Computed values

- decomposition of chemisorbed or physisorbed SiHCl<sub>3</sub> to surface-bound SiCl<sub>3</sub> and H on Co/Si-terminated CoSi(100): rev-vdW-DF2 (remark: this method missed its lab check; it probably has a faster way to split; an earlier saddle may be higher; further bonds break past the saddle) E<sub>TS</sub> relative to the gas-phase reactant -1.18 eV
- amorphous In-Ga-Zn-O (In:Ga:Zn = 2:2:1), O atom (bonded to 2 Ga and 1 Zn; 2.84 Å from the defect) at interstitial H (charge -1; as H on metal; nearest metals In at 1.9 Å, In at 2.0 Å, Ga at 2.6 Å, Ga at 3.1 Å and In at 3.1 Å): LAK on r²SCAN geometries (remark: such values missed their lab check; a learned potential made the glass; usually not the lowest form at this charge) ¹⁷O quadrupole coupling C_Q (eQV_zz/h) 4.80 MHz
- P solute at the (10-13)[1-210] symmetrical tilt grain boundary in hcp Ru, Γ = 1/0.67 atoms/nm²: PBEsol (remark: the same calculation in r2SCAN missed its lab check) segregation energy at the preferred site with respect to the substitutional position in bulk Ru (negative = exothermic) -1.08 eV
- TaN in P-6m2, No. 187, WC structure, sheared on (0001) along [1-100] with a constant superimposed hydrostatic tensile stress of 2 GPa, otherwise relaxed, stress and strain measured from the prestressed state: r²SCAN shear-induced dilatation at 1.4% shear strain 0.0 %, shear-induced dilatation at 3.5% shear strain 0.1 %, shear-induced dilatation at 7% shear strain 0.4 %, shear-induced dilatation at 10.5% shear strain 0.9 %, shear-induced dilatation at 12.2% shear strain 1.2 %, shear-induced dilatation at 14% shear strain 1.6 %
- an N vacancy near the interface of Al2O3 on GaN(0001), 4.1 Å into the GaN from interface 1, the Ga face, (0001), of GaN against Al2O3, at a site bonded to 4 Ga: TASK (remark: one site in one model; one charge is only metastable; the same calculation in HSE06 missed its lab check) E(+3/+1) − E<sub>V</sub>, with E<sub>V</sub> of GaN -0.06 eV, E(+2/+1) − E<sub>V</sub>, with E<sub>V</sub> of GaN -0.14 eV
- alpha-quartz SiO<sub>2</sub> in P3<sub>2</sub>21, No. 154, N-Ga pair (N<sub>O</sub>–Ga<sub>Si</sub>), charge -1, spin 1/2, about C1 symmetry, nucleus: O with 1 Si at 1.58 Å and 1 Ga at 1.81 Å, 2.98 Å from the atom with the most spin: DD-PBE0 on HSE06 geometries isotropic hyperfine interaction with the oxygen-17 nucleus -0.69 MHz, A<sub>dip</sub>(¹⁷O) (A∥ = A<sub>iso</sub> + 2A_dip) -1.12 MHz, oxygen-17 quadrupole coupling constant (QCC) -4.43 MHz, net spin within the atom's Voronoi cell 0.004 electrons
- two-atom system of uncharged Cl and Sb in free space, lowest state found, head-on (180° c.m. scattering), c.m. energies: scalar-relativistic CCSD(T) (remark: not checked against measurements) closest-approach distance at 1000 eV 0.587 Å
- unsupported 6-cation-layer HfO<sub>2</sub> (100) slab cleaved from the antipolar Pbca phase, orientation given for a 10.0 × 5.2 × 5.0 Å bulk cell, each surface carrying 1 adsorbed H<sub>2</sub>O per 26 Å²: r²SCAN+rVV10 (remark: not checked against measurements) E<sub>form</sub> from bulk monoclinic P21/c and free molecular H<sub>2</sub>O at 0 K 317.1 meV per cation, energy of the parent bulk crystal relative to the bulk monoclinic (P21/c) phase 24.0 meV per cation
- gas-phase dissociative ionization e⁻ + HfCp(OH) → HfCp + OH⁺ + 2 e⁻: CCSD(T)//ωB97X-D3(BJ) (remark: not checked against measurements; spin-contaminated) E<sub>th</sub> (thermochemical, 0 K) 18.56 eV
- a shorted capacitor of polar (Pca21) Hf0.5Zr0.5O2 (001) between Ti-ended TiN(111) electrodes, 8 cation planes thick, ordered alloy, rock-salt TiN strained to fit the film, abrupt single-domain model, polarization counted from cubic fluorite, polarized from bottom to top, with one O vacancy between cation planes 3 and 4 from the bottom, on a site that is fourfold in the bulk, one per 79 Å², neutral cell, planes counted from the interface that the polarization points away from: r²SCAN+rVV10 (remark: not checked against measurements; the film became distorted at an interface) shift of the local bands in cation layer 7 caused by the defect, measured from the Fermi energy 0.00 eV, shift of the local bands in cation layer 8 caused by the defect, measured from the Fermi energy 0.00 eV
- the gas-phase reaction TiCp2(OiPr)2 → TiCp2H(OiPr) + Me2CO: transition-state theory on ωB97M(2)//PBE0-D3(BJ) (remark: not checked against measurements) log10(k∞/s⁻¹) at 200 °C -9.3, log10(k∞/s⁻¹) at 300 °C -5.4, log10(k∞/s⁻¹) at 400 °C -2.7
- amorphous In-Ga-Zn-O (In:Ga:Zn = 1:3:2), O atom (bonded to 1 Ga and 2 Zn; 2.65 Å from the defect) at interstitial H (charge -1; as H on metal; nearest metals Ga at 1.6 Å, Ga at 2.5 Å, Zn at 2.8 Å, Zn at 2.9 Å and Zn at 3.4 Å): LAK on r²SCAN geometries (remark: such values missed their lab check; a learned potential made the glass; usually not the lowest form at this charge; includes a lasting rearrangement of the glass) ¹⁷O quadrupole coupling C_Q (eQV_zz/h) 4.16 MHz
- amorphous Ga-Zn oxide (Ga:Zn = 1:1), metal with a share of the trapped electrons at interstitial H (charge -1; with two electrons trapped on metals): HSE06 on r²SCAN geometries (remark: such values missed their lab check; a learned potential made the glass; some sites may ionize in a larger cell; most sites include a lasting rearrangement of the glass; most sites are probably less stable than at charge +1) mean absolute ⁶⁷Zn quadrupolar coupling constant C_Q over 10 sites where that atom is Zn 22.7 MHz, lowest absolute value of C_Q(⁶⁷Zn) across 10 Zn-occupied sites 13.5 MHz, maximum magnitude of the ⁶⁷Zn quadrupolar coupling constant C_Q over 10 sites where that atom is Zn 40.9 MHz, 1σ dispersion in the magnitude of C_Q (e²qQ/h) for ⁶⁷Zn over 10 zinc sites 8.7 MHz, average magnitude of C_Q(⁷¹Ga) over 6 such Ga sites 26.6 MHz, magnitude of the weakest ⁷¹Ga NMR quadrupolar coupling C_Q among 6 such Ga sites 20.5 MHz
- O vacancy near the interface of SiO<sub>2</sub> on polar 4H-SiC surfaces, 5.2 Å into the amorphous SiO2 from interface 1, the Si face, (0001), of 4H-SiC against SiO2, total charge 0, reaction: Si-Si + H2O → Si-OH + H-Si: HISS (remark: one path at one site in one model; not checked against measurements) formation energy of the initial state from the neutral site and gas-phase H<sub>2</sub>O 0.02 eV, apparent activation energy relative to the separated neutral site and gas-phase H<sub>2</sub>O 1.28 eV, final-state energy on the reaction path, measured from the unreacted neutral site and isolated H<sub>2</sub>O -2.26 eV
- splitting of Ta(CH<sub>2</sub>)(CH<sub>3</sub>)* into Ta(CH<sub>3</sub>)* and CH<sub>2</sub>* on the Al<sub>3</sub>Ta(110) surface with aluminum as the outermost layer: rev-vdW-DF2 (remark: this method puts whole depositions too far uphill) ΔE of reaction with adsorbates at infinite separation 0.78 eV
- bare Co(0001) surface, Pt atom (in C7H10Pt; bonded to 3 C, and to 3 Co of the surface) of reacted Pt(MeCp)Me3 (split into C7H10Pt (on Co) and 2 × CH3 (on Co)), areal coverage of 1.19 per square nanometer: r²SCAN ΔSCF on r²SCAN+rVV10 geometries (remark: not checked against measurements; other products may be lower; less sure for a transition metal in a compound) core-level Pt 4f7/2 binding-energy shift (relative to Pt bonded to 8 C in gaseous Pt(MeCp)Me3, after adding the adsorbate-free surface's work function) -2.57 eV, initial-state part of the Pt 4f7/2 shift (relative to Pt bonded to 8 C in gaseous Pt(MeCp)Me3, after adding the adsorbate-free surface's work function) 0.40 eV, final-state (screening) part of the Pt 4f7/2 shift (relative to Pt bonded to 8 C in gaseous Pt(MeCp)Me3, after adding the adsorbate-free surface's work function) -2.97 eV
- (111)-oriented polar orthorhombic Hf<sub>0.5</sub>Zr<sub>0.5</sub>O<sub>2</sub> (space group Pca2_1) between short-circuited (0001)-oriented ruthenium electrodes, hcp ruthenium strained onto a cation-ordered film of 6 cation planes, sharp-interface monodomain model, P relative to the cubic CaF₂-type structure, 1/4 oxygen atom inserted per terminal cation at the upper interface, polarized from top to bottom: LDA on r²SCAN+rVV10 geometries (remark: not checked against measurements) out-of-plane electric field in the film (negative when opposite to the polarization) 0.8 MV/cm
- a rearranged form of bare β-Ga2O3(010), after replacing 7.3 O per nm² by S, 1.37 nm² cell: r²SCAN+rVV10 (remark: a rebuilt layer, which a real surface needn't reach) shift of the vacuum level from the unmodified surface, relative to the potential deep in the slab -0.64 eV
- zircon-type HfSiO<sub>4</sub>, H interstitial, charge -1, C2h symmetry, local vibrational mode: the 2nd highest of 2, a bend or wag of H across its bonds to Si and Si: PBEsol at r²SCAN's lattice harmonic vibrational wavenumber 1365 cm^-1
- amorphous indium-zinc oxide (1:2 In:Zn), O atom (bonded to 1 In and 3 Zn; 3.14 Å from the defect) at an O vacancy holding one H (charge +1; as H on metal; the missing O was bonded to 2 In and 2 Zn; nearest metals Zn at 2.0 Å, Zn at 2.1 Å, In at 2.1 Å, In at 2.4 Å and Zn at 3.4 Å): r²SCAN (remark: not checked against measurements; a learned potential made the glass; without the cell's charged background, about 0.2 eV higher per unit of positive charge; with the core hole its sign may differ) ΔE<sub>B</sub>(O 1s, initial state) with respect to the pristine-film O average -0.23 eV, initial-state O 1s core-level binding energy shift relative to the same atom in the defect-free structure 0.06 eV
- I⁻ + SbI<sub>2</sub>⁺ ion-pair channel of gas-phase SbI<sub>3</sub> under electron impact: B2GP-PLYP-D3(BJ)//ωB97X-D3(BJ) (remark: not checked against measurements) E<sub>th</sub> (thermochemical, 0 K) 6.89 eV
- clean GaAs(001)-c(4×4)α, reaction CBr4(g) → CBr3* + Br* (dissociative adsorption; CBr3 goes to the As atom and Br to the Ga atom) at the two atoms of one dimer (bare Ga and bare As), the dimer is the middle one of its block, 1.28 nm² cell: r²SCAN+rVV10 (remark: this method missed its lab check on barriers) energy barrier measured from the adsorbed state 0.30 eV, saddle-point energy relative to the separated reactants -0.53 eV, ΔE‡_rev 1.57 eV, overall reaction barrier, maximum energy rise from any state to a subsequent state 0.30 eV
- elementary step OBO* + * → BO* + O* on Mo(110): r²SCAN+rVV10//rev-vdW-DF2 (remark: the same calculation in rev-vdW-DF2 missed its lab check) forward activation barrier from the adsorbed reactant 0.55 eV
- PF/Ir(111): RPBE//rev-vdW-DF2 (remark: the same calculation in rev-vdW-DF2 missed its lab check) formation energy E<sub>f</sub> with respect to gaseous HF, PH<sub>3</sub> and H<sub>2</sub> -2.05 eV